optB88-vdW//rev-vdW-DF2 predicts that adsorbed SiCl4 on Ni–Si-terminated NiSi(010) (lattice constants ordered b < a < c) (remark: the same calculation in rev-vdW-DF2 missed its lab check on binding energies) has a harmonic ΔG_ads at 200 °C, 10 Pa of 0.67 eV, a harmonic ΔG_ads at 300 °C, 10 Pa of 0.90 eV and a harmonic ΔG_ads at 400 °C, 10 Pa of 1.12 eV.
LC-ωPBE-D3(BJ)/SMD//B3LYP-D4 predicts that Ge–Sn bond cleavage in Ge(OH)3-SnH3 (a cluster model of GeSn) by HF2⁻ in aqueous solution (plus 3 explicit H2O, etchant conc. 1 M, proceeding associatively) (remark: this method missed its lab check; the change with temperature is unreliable) has a common logarithm of the transition-state theory (TST) rate per bond per second in 1 molar etchant at 80 °C of -8.2.
ωB97M-V without VV10//ωB97X-D3(BJ) predicts that gaseous MgCl(NEt2) (name: chloro(diethylamido)magnesium) (remark: not checked against measurements) has an electronic contribution to the mean static polarizability of 14.5 Å^3.
r2SCAN+rVV10 on rev-vdW-DF2 geometries gives an ordered monolayer of the phosphonic acid C12H27O3P (R-PO(OH)2 → RPO3H* + ½ H2, R = dodecyl) on pristine Cu(100) (5.26 × 10¹⁴ molecules/cm², 2 per cell) (remark: not checked against measurements) a φ (uncoated substrate) of 4.66 eV.
r2SCAN+rVV10//rev-vdW-DF2 gives the reaction Ti(CH2)Cl3* → TiCl3* + CH2* on Al-terminated γ-TiAl(110) (remark: this method puts whole depositions too far uphill; the energy of spin polarization is rev-vdW-DF2's; the slab's lower magnetic state isn't used) a ΔEr (each adsorbed species calculated separately) of -0.26 eV.
PBE0-D3(BJ) predicts that the gas-phase reaction RhHBr2 → RhBr + HBr (remark: not checked against measurements; the saddle lies below the separated products; the functionals disagree widely; a ground state's spin is unsure; the products need a change of spin) has an enthalpy of activation at 298 K (one step) of 92.5 kJ/mol and a Δ‡S (one step, 298 K, 1 bar) of 0 J/(mol K).
r2SCAN meta-GGA gives lanthanum-doped wurtzite Al0.67Sc0.33N (8.33% of cation sites) ((0001) film, in-plane biaxial strain -1%, a single quasi-random Al28Sc16La4N48 configuration) (remark: not checked against measurements) a static dielectric constant perpendicular to c at fixed strain of 11.24 and an ε33^S (static) of 14.62.
RPBE predicts that NH3 on unpassivated ZrN(100) (molecular adsorbate, areal density 0.73 nm⁻²) (remark: the program warned about an electronic state) has a min. d(N–Zr), adsorbate N to surface Zr of 2.53 Å.